VCrON(100) (Pmm2, #25); DFT (r2SCAN); work function Φ: 3.22 eV
BiSn3Te2 (P-3m1), (10-14) surface; r2SCAN+rVV10; work function Φ: 4.31 eV
hexagonal DyNi4B(10-11) slab (P6/mmm, No. 191), ISPIN = 1; DFT (r2SCAN); work function Φ: 3.78 eV
Ni$_{6}$NbTa(110) (P4/mmm, #123), NM calculation; DFT (r2SCAN); work function Φ: 4.57 eV